1. amorphous phase of InGaZnO4 (3 K/ps quench), O atom (bonded to 3 In; 3.92 Å from the defect) at an O vacancy holding one H (charge -1; as H on metal; the missing O was bonded to 2 In and 1 Ga; nearest metals Ga at 1.7 Å, In at 1.8 Å, In at 2.2 Å, Ga at 3.3 Å and Zn at 3.5 Å): HSE06 on r2SCAN geometries (remark: such values missed their lab check; a learned potential made the glass; it may ionize in a larger cell; metals trap two of the electrons, and in HSE06 such forms are almost never as stable as charge +1) NQCC C_Q for ¹⁷O 4.28 MHz